TaVN2 [P-6, No. 174] | SevenNet-0 (machine-learned potential) | bulk modulus: 266 GPa
ZrWTe8 [P422, No. 89] | PET-OMat-S (machine-learned potential) | bulk modulus: 25 GPa
Ti2TaAl5 [Pmm2, No. 25] | PET-OMAD-S (machine-learned potential) | bulk modulus: 116 GPa
GaAlNP [P3m1] | DFT (PBE) | bulk modulus: 109 GPa
BAlN2 [P-4m2] | DFT (PBEsol) | bulk modulus: 269 GPa
RuAl2 [P4/mmm, No. 123] | MACE-MPA-0 (machine-learned potential) | bulk modulus: 127 GPa
Cd3HgS4 [P-43m, No. 215], constrained to the Cd3HgSe4 lattice | DFT-LDA | bulk modulus: 35 GPa
Au4N3Cl3 [C2, No. 5] | PET-OMat-S (machine-learned potential) | bulk modulus: 41 GPa
GeSiO4 [C222_1, No. 20] | DFT (r2SCAN) | bulk modulus: 19 GPa
HfGe [Fm-3m, No. 225] | optB86b-vdW | bulk modulus: 121 GPa
BC8 carbon | Tersoff (force field) | bulk modulus: 386 GPa; vs experimental value: C (diamond, Fd-3m): bulk modulus 443 GPa (298 K)
α-tin | DFT (r2SCAN) | bulk modulus: 43 GPa; vs experimental value: bulk modulus 42.5 GPa (semiconducting form)
PbCdSeTe [R3m, No. 160] | DFT (PBEsol) | bulk modulus: 56 GPa
KTiPBr2 [P-6m2, No. 187] | PET-MAD-S 1.6 (machine-learned potential) | bulk modulus: 41 GPa
Th5Sn3 [P63/mcm] | PET-OMat-S (machine-learned potential) | bulk modulus: 69 GPa
CaZnCo2Al8 [Cmmm, No. 65] | MACE-MPA-0 (machine-learned potential) | bulk modulus: 79 GPa